## InAl3As4 in P-43m, Be on In's site, an ordered alloy, in the growth that favours it most, with chemical potentials relative to the elements of -0.1 eV for Be and -0.47 eV for In
r2SCAN with HSE06 band edges + a hydrogenic model with r2SCAN's band mass results
remark: not checked against measurements
formation energy with Fermi level at valence band top (charge 0): 0.93 eV

## HfO2:Sc (Pca2₁, 6.25% cation-site substitution, 1.56% of O sites vacant for charge balance), (111)-oriented film at +3% epitaxial strain, biaxial, one Hf30Sc2O63 special quasirandom structure, uniform switching through the t-phase
DFT-LDA results
remark: not checked against measurements; the tetragonal structure is distorted
switching barrier: 32.8 meV per formula unit
energy of the reversed state relative to the start, with the dopants left in place: 9.4 meV per formula unit
spontaneous polarization (half the charge switched along c): 44.8 μC/cm²

## amorphous Ga-Zn mixed oxide with a molar Ga-to-Zn ratio of 5:1, O atom (bonded to 3 Ga; 3.36 Å from the defect) at interstitial H (charge -1; as a hydroxyl; nearest metals Ga at 2.4 Å, Ga at 2.5 Å, Ga at 2.8 Å, Ga at 3.0 Å and Ga at 3.2 Å)
HSE06 on r2SCAN geometries results
remark: such values missed their lab check; a learned potential made the glass; metals trap two of the electrons; includes a lasting rearrangement of the glass
quadrupole coupling C_Q of ¹⁷O: 5.83 MHz

## amorphous indium gallium zinc oxide with an atomic ratio of In:Ga:Zn = 3:2:1, metal atom (of those within 4 Å) whose 1s level changes most at an O vacancy (charge +2)
LAK on r2SCAN geometries results
remark: such values missed their lab check; a learned potential made the glass; most sites include a lasting rearrangement of the glass
size of the quadrupole coupling C_Q of ⁶⁷Zn (mean over 9 sites where that is Zn): 40.3 MHz
size of the quadrupole coupling C_Q of ⁶⁷Zn (lowest of 9 sites where that is Zn): 19.7 MHz
size of the quadrupole coupling C_Q of ⁶⁷Zn (highest of 9 sites where that is Zn): 50.2 MHz
scatter (1σ) of the size of the quadrupole coupling C_Q of ⁶⁷Zn (over 9 sites where that is Zn): 11.9 MHz
size of the quadrupole coupling C_Q of ⁶⁷Zn (mean over the 4 sites where it's bonded to 3 O): 48.5 MHz
size of the quadrupole coupling C_Q of ⁶⁷Zn (mean over the 4 sites where it's bonded to 4 O): 37.2 MHz